Calculated properties

1. wurtzite aluminum nitride, Al vacancy complexed with a Mg substitutional on Al, charge -1, spin 3/2, about Cs symmetry, nucleus: Al with 4 N at 1.87 to 1.89 Å, 3.74 Å from the atom with the most spin, mean of 2 alike: DD-PBE0 on HSE06 geometries ²⁷Al nuclear quadrupole coupling constant (NQCC) -3.27 MHz, atomic spin population (Voronoi partitioning) 0.000 electrons
2. α-alumina, Ta substitutional on Al, charge +1, spin 1/2, about C1 symmetry, nucleus: Al with 6 O at 1.84 to 1.98 Å, 3.29 Å from the atom with the most spin: r2SCAN on HSE06 geometries ²⁷Al nuclear quadrupole coupling constant (NQCC) 2.29 MHz, atomic spin population (Voronoi partitioning) 0.005 electrons